First-principles data

1. CaYPd4Ge2 (P-6m2): r²SCAN modulus of elasticity in shear 39.6 GPa, Young's modulus 104 GPa, Poisson's ratio ν 0.31, ρ 7.72 g/cm^3, bulk modulus 87.5 GPa, universal anisotropy index A^U 0.25
2. Au4GaSn (C2/m): r²SCAN Au 5d electron count per atom (filled states) 9.7, occupied Au 5d band centre relative to E_F -4.70 eV, Ga 4s electron count per atom (filled states) 1.4, occupied Ga 4s band centre relative to E_F -6.97 eV, Ga 4p electron count per atom (filled states) 2.4, occupied Ga 4p band centre relative to E_F -4.10 eV